First-principles data

Crystal, Symmetry, System, Functional, Result
H-type lanthanum disilicate (001) surface, -, "terminated by O over O and LaO2, from the bulk band edges", HSE06, electron affinity 0.09 eV
V2CAs, P63/mmc, "neutral C vacancy, C-rich", r²SCAN, defect formation energy 1.94 eV
rhombohedral Y4PdAg2Ga (0001) surface, "R-3m, #166", terminated by half a plane of Ag over Y, r²SCAN, mean surface energy 1.20 J/m²; mean tensile surface stress averaged over directions 1.7 N/m
orthorhombic C10H8N6Se2Zn, "Cmce, #64", "sulfur atom occupying a nitrogen lattice site, 8f site at (0, 0.1, 0.86)", r2SCAN+rVV10 with HSE06 band edges, transition level above valence band (+1/0) 1.51 eV; transition level below conduction band (+1/0) 1.52 eV